We ran r2SCAN+rVV10 on the (010) Be1 Te3 Zn2 surface [Cc] and found that its IE (semilocal DFT) is 5.39 eV and its E_vac − E_CBM (semilocal DFT) is 3.04 eV. When the (11-20) surface of La8GaAl7O24 [R-3] (against: InP) is calculated with r²SCAN (remark: about 1.0 eV less on a face of like energy), the IE (semilocal DFT) is 6.77 eV and the E_vac − E_CBM (semilocal DFT) is 2.17 eV. When Ba1 Hg9 Mg2 [I4_1/amd] is calculated with r²SCAN, the volumetric mass density is 11.20 g/cm3, the signed distance to the hull of all other phases (positive above) is 26 meV/atom, the cohesive energy (E_coh) is 1.05 eV per atom and the D(E_F) is 0.31 per eV per atom. When Pt2CrTaO8 [Immm] is calculated with r2SCAN+U, the shear modulus is 93 GPa and the modulus of elasticity in tension is 249 GPa. We ran r²SCAN on Ba8 Ca8 Mo7 O48 Sr8 Te1 [F-43m] and found that its average volume per atom is 14.4 Å³ per atom. When Cd1 Mg14 O16 Zn1 [P4/mmm] is calculated with a fit to the RPA's screening (on r2SCAN's bands), the screening parameter μ is 1.45 Å⁻¹. When Ga1 Nb1 Os2 [Fm-3m] is calculated with r²SCAN, the average volume per atom is 14.9 Å³ per atom. When Ag2 In2 S6 Si1 [Cc] is calculated with r2SCAN+rVV10, the theoretical band gap is 1.38 eV. Measurements on it find an optical gap of 2.0 eV (single crystal, 300 K, at fixed absorption level 300 cm-1, optical transmission). We ran r2SCAN+rVV10 on ZrGeO4 [I41/a] and found that its formation energy per atom is -2.88 eV per atom. We ran G0W0 with the Bethe-Salpeter equation (from r2SCAN) on lithium orthozirconate [Cmcm] (remark: estimated for the indirect exciton, with the direct one at 6.16 eV) and found that its theoretical G0W0+BSE optical gap is 5.91 eV. We ran r²SCAN on Ag1 Y2 Zn16 [R3m] and found that its net spin moment is 0.00 μB per atom. We ran r2SCAN, from the Fermi surface on Ga1 N2 Zr4 [Cmcm] and found that its average plasma frequency ω_p is 3.24 eV.